{"formula": "H2O on Cp-precovered Ir(211) (1.6 Cp/nm²)", "case": "cell cross-section 1.82 nm^2", "xc": "r2SCAN+rVV10//rev-vdW-DF2", "remark": "the same calculation in rev-vdW-DF2 missed its lab check on clean surfaces; the clean surface's cell may differ in width", "change in adsorption energy from the clean surface (positive if weaker) [eV]": 0.10}
{"formula": "monoclinic HfO2(001) on amorphous SiO2", "case": "O atom (bonded to 1 H at 1.03 Å, 1 Si at 1.63 Å and 1 Hf at 2.17 Å; bonded to the added H; 0.8 Å into the amorphous SiO2 from the interface) at interstitial H (charge +1; 0.6 Å into the amorphous SiO2 from the interface) in a stack", "xc": "PBEsol ΔSCF on HSE06 geometries", "remark": "atoms' shifts narrowly missed their lab check; one small model of the interface", "core-level O 1s binding-energy shift (relative to the same atom without the defect) [eV]": 2.47, "initial-state part of the O 1s shift (relative to the same atom without the defect) [eV]": 2.06, "final-state (screening) part of the O 1s shift (relative to the same atom without the defect) [eV]": 0.41}